Simulation summary

Task: estimate the DFT (PBEsol) result for a neutral Cd-site vacancy (VCd) (site 4 of 4) in Cd₆SSe₅ in Cmmm (calculated in a cell of 24 atoms).
Answer: average DOS within approximately ±0.4 eV of the Fermi level 0.474 states/eV per atom

Q: What does r²SCAN+rVV10 give for Ni₄Mn₃Fe in I4/mmm (remark: doubtful: it relaxed to a cell whose proportions differ from the given one's by over 8%)?
A: The average DOS within approximately ±0.4 eV of the Fermi level is 0.626 states/eV per atom, the spin polarization near the Fermi level is -52.21 %, the ω_max(Γ) of the simulation cell is 308.3 1/cm, the maximum atom-resolved spin moment is 3.826 μB, the orbital moment of the most magnetic element is 0.007 μB and the mixing enthalpy with respect to P4/mmm NiFe and P4/mmm NiMn is 46.95 meV/atom.

Q: What does DFT-LDA give for a neutral Mo-on-Se antisite defect (Mo_{Se}) (site 9 of 10) in Ta₃MoVSe₁₀ in R3m (calculated in a cell of 45 atoms)?
A: The average DOS within approximately ±0.4 eV of the Fermi level is 0.504 states/eV per atom, the spin polarization near the Fermi level is -3.78 %, the net spin magnetization integrated over the cell is 2.107 μB and the maximum atom-resolved spin moment is 0.788 μB.

Q: What does DFT-LDA give for ZrSeTe in Cm?
A: The average DOS within approximately ±0.4 eV of the Fermi level is 0.272 states/eV per atom.